removal of one neutral fluorine atom from gaseous SiF(OH)⁻ to leave Si(OH)⁻ was studied in ωB97M-V//ωB97X-D3(BJ) (remark: not checked against measurements; more diffuse functions might bind the anion more; the ion is at best metastable), where its dissociation energy at 0 K equals 6.13 eV.
the gas-phase dissociative ionization e⁻ + ReO3Me → ReO2Me⁺ + O + 2 e⁻ was studied in B2GP-PLYP-D3(BJ)//ωB97X-D3(BJ) (remark: not checked against measurements), where its thermochemical threshold energy at 0 K equals 15.51 eV.
Ba (Cmcm) (r2SCAN structure, axes a < c < b) was studied in HSE06 (remark: the structure isn't fully relaxed; the lattice has imaginary phonons at 295 K in one or more functionals), where its mean Fermi velocity equals 3.32 ×10⁵ m/s.
A Ga atom (bonded to 4 O; 2.75 Å from the defect) at interstitial H (charge -1; as a hydroxyl; nearest metals In at 2.6 Å, Zn at 2.6 Å, Ga at 2.7 Å, Ga at 2.8 Å and In at 3.0 Å) in InGaZnO4 in the amorphous phase was studied in LAK on r²SCAN geometries (remark: such values missed their lab check; a learned potential made the glass; metals trap two of the electrons, and in HSE06 such forms are almost never as stable as charge +1; includes a lasting rearrangement of the glass), where its quadrupole coupling C_Q of ⁷¹Ga equals 13.0 MHz.
the gas-phase dissociative ionization e⁻ + SnCl2(NEt2) → SnCl2 + NEt2⁺ (rearranged) + 2 e⁻ was studied in PBE0-D3(BJ)//ωB97X-D3(BJ) (remark: not checked against measurements), where its thermochemical threshold energy at 0 K equals 6.23 eV.
Li on Al's site in wurtzite AlN (P63mc) (charge -2) was studied in r2SCAN (remark: such values missed their lab check, which had only other elements), where its initial-state Al 2p binding-energy shift from the perfect crystal (mean over 6 atoms 3.0 Å from the defect's centre) equals -1.15 eV and its initial-state Al 2p binding-energy shift from the perfect crystal (mean over 6 atoms 3.1 Å from the defect's centre) equals -1.20 eV.
Within rev-vdW-DF2//PBE0-D3(BJ), the gas-phase reaction CH2CHCHCH2 → CH2CHCCH + H2 (remark: not checked against measurements) is found to have a reaction enthalpy at 298 K of 177.2 kJ/mol.
Within ωB97M-V//ωB97X-D3(BJ), the gas-phase dissociative ionization e⁻ + ReO2H → ReO2 + H⁺ + 2 e⁻ (remark: not checked against measurements; a ground state's spin is unsure) is found to have a thermochemical threshold energy at 0 K of 16.78 eV.